Calculations on a F atom occupying an O lattice site (FO) (next to 4 Y) in Y3ScO6 (P3m1) (1 in 18) with PBEsol yield a cell parameter a of 3.593 Å, a lattice parameter c of 11.36 Å, a mean distance between the dopant and its 4 nearest neighbours of 2.319 Å and a ΔV/V (per-atom volumes) of 0.652 %.
With RPBE, we obtain for a neutral Ge vacancy in rutile GeO2 (P42/mnm) (24-atom cell) a total spin magnetic moment of the cell of 3.959 Bohr magnetons and a largest local spin magnetic moment μ_spin of 0.563 Bohr magnetons.
Calculations on the (110) surface of Fe3Si (Fm-3m) (3.9 Å film) with PBEsol yield a surface energy per unit area of 2.56 J/m^2.
With LDA, we obtain for a (11-20)-oriented Cs4RhCuC4 surface (P-3m1) (11.2 Å film) an E_vac − E_VBM of 1.87 eV.
With PBE+D4, we obtain for the (11-20) surface of HgZnSeTe (R3m) (8.8 Å film) an E_vac − E_VBM of 5.13 eV.
Calculations on a (11-20)-oriented CoPtCu surface (P3m1) (5.3 Å film) with SevenNet-l3i5 (machine-learned potential) yield a surface energy per unit area of 1.78 J/m^2.
Calculations on a (110)-oriented B2 FeCo surface (4.0 Å film) with LDA (remark: doubtful: it includes the strain energy of another functional's geometry) yield a surface energy per unit area of 2.78 J/m^2.
With PBE0@PBE, we obtain for neutral O at an interstitial site (O_i) in CdZn2S2Se (P3m1) (24-atom cell) a calculated max. energy gap near EF of 2.518 eV and a calculated HOMO-LUMO energy gap ΔEHL of 2.518 eV.
Calculations on a (110) slab of wakefieldite (yttrium orthovanadate) (7.5 Å film) with PBEsol yield a mean NN distance of 1.803 Å, a film thickness (nucleus to nucleus) of 6.955 Å and a minimum atomic pair distance r_min of 1.700 Å.
Calculations on a (010) slab of scotlandite (lead sulfite) (8.0 Å film) with PET-OMat-S (machine-learned potential) yield a surface energy per unit area of 0.37 J/m^2.
With PBEsol, we obtain for a Cl atom occupying an O lattice site (ClO) (next to 1 Al) in In2ScAlO6 (P-6m2) (1 in 18) a cell parameter a of 3.381 Å, a lattice parameter c of 12.60 Å, an average distance from the dopant site to its nearest neighbor of 2.242 Å and a ΔV/V (per-atom volumes) of 4.941 %.
With PBEsol, we obtain for ZrTiSi2N4O2 (P1) a calculated density of 3.278 g/cm3, a mean NN distance of 1.717 Å, a cell parameter a of 5.275 Å, a lattice parameter b of 5.493 Å, a lattice parameter c of 5.633 Å and an average distance from Ti to its 4 nearest neighbors of 1.931 Å.
Calculations on a (001)-oriented MnP-type nickel monosilicide surface (11.2 Å film) with r2SCAN (remark: doubtful: it includes the strain energy of another functional's geometry) yield a surface energy per unit area of 1.99 J/m^2.
With PBE+D3(BJ), we obtain for W2Mo2S5Se3 (Cm) a cell parameter a of 25.40 Å, a lattice parameter b of 3.202 Å and a lattice parameter c of 5.536 Å.
Calculations on a neutral Zn vacancy (VZn) (site 3 of 3) in Cd3Zn3S5Se (P3m1) (36-atom cell, from the pure elements) with MACE-MPA-0 (machine-learned potential) yield a formation energy E_f of 3.20 eV.
Calculations on Hg4SnGeSe8 (C2) with PBE yield a calculated density of 6.610 g/cm3, a mean NN distance of 2.562 Å, a cell parameter a of 8.300 Å, a lattice parameter b of 11.85 Å, a lattice parameter c of 8.304 Å and an angle β between the conventional lattice vectors a and c of 90.06 degrees.